crystal; symmetry; functional; mean interband ε2 from 800 to 2500 nm
rhombohedral Pt3RhSr2; R-3m; DFT (r2SCAN); 41
orthorhombic CoNiCuS4; Imma; DFT (r2SCAN); 18
trigonal Al4ZrC4; P-3m1; DFT (r2SCAN); 4.6
tetragonal W3Ta5; P4/mmm; DFT (r2SCAN); 28